r2SCAN predicts that monoclinic MgGa₁₄TcN₁₆ in Cm (remark: the magnetic order is undecided) has a magnetization M of 0.03 μB/atom. r2SCAN gives hexagonal SmRhIn in P6̄2m (remark: 4f moments left out) a magnetization M of 0.00 μB/atom. r2SCAN+rVV10 gives cubic Ba₉Ir₂ in Im3̄ (remark: the magnetic order is undecided) a magnetization M of 0.08 μB/atom. r2SCAN gives orthorhombic Tc₂NiRu in Cmcm a magnetization M of 0.00 μB/atom.